Computed values

Crystal & Space group & Case & Theory & Remark & ²⁵Mg Fermi contact term a$_{iso}$ [MHz] & Anisotropic ²⁵Mg hyperfine coupling constant b (A∥ = a + 2b) [MHz] \\
\hline
InGaZnO$_{4}$ & P2/m & defect pair of a magnesium-for-zinc substitution and antisite zinc on the gallium sublattice, Ga and Zn ordered in rows, charge 0, spin 1/2, about C1 symmetry, nucleus: Mg with 5 O at 1.96 to 2.10 Å, part of the defect, 2.04 Å from the atom with the most spin & PBEsol on HSE06 geometries & the isotropic part lacks core polarization & 1.67 & -0.14 \\